Relaxed structures from a DFT study of these cases, among others:
- the reaction H(surface) + HCl(g) → Cl(surface) + H2(g) on Ge(111), with one H on each top Ge atom, after replacing 0.8 H per nm² by Cl
- the reaction H(surface) + 1/2 Cl2(g) → Cl(surface) + 1/2 H2(g) on Ge(111), with one H on each top Ge atom, after replacing 0.8 H per nm² by Cl
- the removal of one surface atom as GeCl(g) on Ge(111), with one H on each top Ge atom, after replacing 0.8 H per nm² by Cl
- the removal of one surface atom as GeH(g) on Ge(111), with one H on each top Ge atom
- the reaction H(surface) + HCl(g) → Cl(surface) + H2(g) on Ge(111), with one H on each top Ge atom, after replacing 2.4 H per nm² by Cl
- the reaction H(surface) + 1/2 Cl2(g) → Cl(surface) + 1/2 H2(g) on Ge(111), with one H on each top Ge atom, after replacing 2.4 H per nm² by Cl
- the removal of one surface atom as GeCl(g) on Ge(111), with one H on each top Ge atom, after replacing 2.4 H per nm² by Cl
- the removal of one surface atom as GeCl2(g) on Ge(111), with one H on each top Ge atom, after replacing 2.4 H per nm² by Cl

They can include metastable forms and reference structures, such as a clean host or a free molecule. Learned potentials proposed many of the starting structures, and made any amorphous part.

The surface at one coverage (ClGe54H17), relaxed in r2SCAN+rVV10 with the first 27 atoms held:
72
Lattice="11.9997 0 0 -5.9999 10.3921 0 0 0 30" pbc="T T F"
H 0 0 2
H 4 0 2
H 8 0 2
H -2 3.464 2
H 2 3.464 2
H 6 3.464 2
H -4 6.928 2
H 0 6.928 2
H 4 6.928 2
Ge 0 0 3.541
Ge 4 0 3.541
Ge 8 0 3.541
Ge -2 3.464 3.541
Ge 2 3.464 3.541
Ge 6 3.464 3.541
Ge -4 6.928 3.541
Ge 0 6.928 3.541
Ge 4 6.928 3.541
Ge 0 2.309 4.358
Ge 4 2.309 4.358
Ge 8 2.309 4.358
Ge -2 5.773 4.358
Ge 2 5.773 4.358
Ge 6 5.773 4.358
Ge -4 9.237 4.358
Ge 0 9.237 4.358
Ge 4 9.237 4.358
Ge 0 2.304 6.793
Ge 4 2.309 6.795
Ge 8 2.309 6.795
Ge -2.001 5.772 6.794
Ge 2.002 5.772 6.794
Ge 6 5.773 6.795
Ge -4.004 9.239 6.793
Ge 0 9.239 6.794
Ge 4.004 9.239 6.793
Ge 2.001 1.155 7.614
Ge 6 1.155 7.614
Ge 9.999 1.155 7.614
Ge 0 4.615 7.604
Ge 4.001 4.618 7.614
Ge 7.999 4.618 7.614
Ge -2.002 8.084 7.604
Ge 2.003 8.084 7.604
Ge 6 8.081 7.614
Ge 0 4.592 10.046
Ge -2.023 8.095 10.046
Ge 2.023 8.095 10.046
Ge 2.001 1.154 10.055
Ge 6 1.154 10.054
Ge 10 1.154 10.055
Ge 4 4.618 10.054
Ge 8 4.618 10.054
Ge 6 8.082 10.055
Ge 0 -0.001 10.836
Ge 4.001 0.005 10.843
Ge 7.999 0.005 10.843
Ge 2.006 3.461 10.843
Ge 6 3.463 10.836
Ge 9.995 3.461 10.843
Ge 0 6.928 10.753
Ge 4.005 6.924 10.843
Ge 7.996 6.924 10.843
H 0 -0.001 12.377
H 3.997 0 12.382
H 8.003 0 12.382
H -1.998 3.461 12.383
H 1.999 3.461 12.383
H 6 3.463 12.377
H -4.001 6.93 12.382
H 4.002 6.93 12.382
Cl 0 6.928 12.954

The surface at one coverage (Cl3Ge54H15), relaxed in r2SCAN+rVV10 with the first 27 atoms held:
72
Lattice="11.9997 0 0 -5.9999 10.3921 0 0 0 30" pbc="T T F"
H 0 0 2
H 4 0 2
H 8 0 2
H -2 3.464 2
H 2 3.464 2
H 6 3.464 2
H -4 6.928 2
H 0 6.928 2
H 4 6.928 2
Ge 0 0 3.541
Ge 4 0 3.541
Ge 8 0 3.541
Ge -2 3.464 3.541
Ge 2 3.464 3.541
Ge 6 3.464 3.541
Ge -4 6.928 3.541
Ge 0 6.928 3.541
Ge 4 6.928 3.541
Ge 0 2.309 4.358
Ge 4 2.309 4.358
Ge 8 2.309 4.358
Ge -2 5.773 4.358
Ge 2 5.773 4.358
Ge 6 5.773 4.358
Ge -4 9.237 4.358
Ge 0 9.237 4.358
Ge 4 9.237 4.358
Ge 0 2.306 6.794
Ge 4.003 2.311 6.794
Ge 7.997 2.311 6.794
Ge -1.997 5.775 6.794
Ge 1.998 5.775 6.794
Ge 6 5.77 6.794
Ge -4.002 9.239 6.794
Ge 0 9.234 6.794
Ge 4.003 9.239 6.794
Ge 2.004 1.156 7.612
Ge 6 1.15 7.611
Ge 9.996 1.156 7.611
Ge 0 4.614 7.611
Ge 3.997 4.62 7.611
Ge 8.004 4.62 7.612
Ge -2.003 8.084 7.611
Ge 2.004 8.084 7.611
Ge 6 8.078 7.611
Ge 6 1.127 10.054
Ge 2.023 1.168 10.055
Ge 9.977 1.168 10.054
Ge 0 4.591 10.055
Ge 3.977 4.632 10.054
Ge 8.023 4.632 10.055
Ge -2.023 8.096 10.054
Ge 2.024 8.096 10.055
Ge 6 8.056 10.055
Ge 0 0 10.763
Ge 6 3.464 10.763
Ge 0 6.928 10.763
Ge 4 0 10.867
Ge 8 0 10.867
Ge -2 3.464 10.867
Ge 2 3.464 10.867
Ge -4 6.928 10.867
Ge 4 6.928 10.867
H 4 0 12.401
H 8 0 12.402
H -2 3.463 12.402
H 2 3.463 12.402
H -3.999 6.928 12.402
H 4 6.928 12.401
Cl 0 0 12.955
Cl 6 3.463 12.955
Cl 0 6.928 12.955

The surface at one coverage (Cl6Ge54H12), relaxed in r2SCAN+rVV10 with the first 27 atoms held:
72
Lattice="11.9997 0 0 -5.9999 10.3921 0 0 0 30" pbc="T T F"
H 0 0 2
H 4 0 2
H 8 0 2
H -2 3.464 2
H 2 3.464 2
H 6 3.464 2
H -4 6.928 2
H 0 6.928 2
H 4 6.928 2
Ge 0 0 3.541
Ge 4 0 3.541
Ge 8 0 3.541
Ge -2 3.464 3.541
Ge 2 3.464 3.541
Ge 6 3.464 3.541
Ge -4 6.928 3.541
Ge 0 6.928 3.541
Ge 4 6.928 3.541
Ge 0 2.309 4.358
Ge 4 2.309 4.358
Ge 8 2.309 4.358
Ge -2 5.773 4.358
Ge 2 5.773 4.358
Ge 6 5.773 4.358
Ge -4 9.237 4.358
Ge 0 9.237 4.358
Ge 4 9.237 4.358
Ge -0.004 2.309 6.79
Ge 4.002 2.309 6.79
Ge 7.999 2.315 6.79
Ge -1.998 5.773 6.79
Ge 1.999 5.779 6.79
Ge 5.995 5.773 6.79
Ge -4.001 9.243 6.79
Ge -0.005 9.237 6.79
Ge 4.002 9.237 6.79
Ge 1.999 1.161 7.603
Ge 6.003 1.154 7.603
Ge 9.994 1.154 7.602
Ge 0.003 4.618 7.602
Ge 3.994 4.618 7.603
Ge 7.999 4.625 7.602
Ge -2.006 8.082 7.602
Ge 1.999 8.089 7.602
Ge 6.003 8.082 7.602
Ge 6.024 1.142 10.045
Ge 9.973 1.142 10.045
Ge 1.999 1.186 10.045
Ge 0.025 4.605 10.045
Ge 3.973 4.606 10.045
Ge 7.999 4.65 10.045
Ge -2.027 8.07 10.045
Ge 1.999 8.114 10.045
Ge 6.025 8.069 10.045
Ge -0.001 0.002 10.78
Ge 3.999 0.002 10.781
Ge -2.001 3.466 10.781
Ge 5.999 3.466 10.781
Ge -0.001 6.93 10.78
Ge 3.999 6.93 10.781
Ge 7.999 0.001 10.889
Ge 1.999 3.465 10.889
Ge -4.001 6.929 10.889
H 7.999 0.002 12.418
H 1.999 3.466 12.419
H -4.001 6.93 12.418
Cl -0.001 0.002 12.95
Cl 3.999 0.002 12.95
Cl -2.001 3.466 12.95
Cl -0.001 6.93 12.95
Cl 3.998 6.93 12.95
Cl 5.999 3.466 12.95

The surface at one coverage (Cl9Ge54H9), relaxed in r2SCAN+rVV10 with the first 27 atoms held:
72
Lattice="11.9997 0 0 -5.9999 10.3921 0 0 0 30" pbc="T T F"
H 0 0 2
H 4 0 2
H 8 0 2
H -2 3.464 2
H 2 3.464 2
H 6 3.464 2
H -4 6.928 2
H 0 6.928 2
H 4 6.928 2
Ge 0 0 3.541
Ge 4 0 3.541
Ge 8 0 3.541
Ge -2 3.464 3.541
Ge 2 3.464 3.541
Ge 6 3.464 3.541
Ge -4 6.928 3.541
Ge 0 6.928 3.541
Ge 4 6.928 3.541
Ge 0 2.309 4.358
Ge 4 2.309 4.358
Ge 8 2.309 4.358
Ge -2 5.773 4.358
Ge 2 5.773 4.358
Ge 6 5.773 4.358
Ge -4 9.237 4.358
Ge 0 9.237 4.358
Ge 4 9.237 4.358
Ge -0.001 2.311 6.79
Ge 3.999 2.311 6.79
Ge 7.999 2.311 6.79
Ge -2.001 5.775 6.79
Ge 1.999 5.775 6.79
Ge 5.999 5.775 6.79
Ge -4.001 9.239 6.79
Ge -0.001 9.239 6.79
Ge 3.999 9.239 6.79
Ge 1.999 1.156 7.603
Ge 5.999 1.156 7.603
Ge 9.999 1.156 7.603
Ge -0.001 4.62 7.603
Ge 3.999 4.62 7.603
Ge 7.999 4.62 7.603
Ge -2.001 8.084 7.603
Ge 1.999 8.084 7.603
Ge 5.999 8.084 7.603
Ge 1.999 1.155 10.047
Ge 5.999 1.155 10.047
Ge 9.999 1.155 10.047
Ge -0.001 4.62 10.047
Ge 3.999 4.62 10.047
Ge 7.999 4.62 10.047
Ge -2.001 8.084 10.047
Ge 1.999 8.084 10.047
Ge 5.999 8.084 10.047
Ge -0.001 0.001 10.821
Ge 3.999 0.001 10.821
Ge 7.999 0.001 10.821
Ge -2.001 3.465 10.821
Ge 1.999 3.465 10.821
Ge 5.999 3.465 10.821
Ge -4.001 6.929 10.821
Ge -0.001 6.929 10.821
Ge 3.999 6.929 10.821
Cl -0.002 0.002 12.975
Cl 3.998 0.002 12.975
Cl 7.998 0.002 12.975
Cl -2.001 3.466 12.975
Cl 1.998 3.466 12.975
Cl 5.998 3.466 12.975
Cl -4.001 6.93 12.975
Cl -0.001 6.93 12.975
Cl 3.998 6.93 12.975
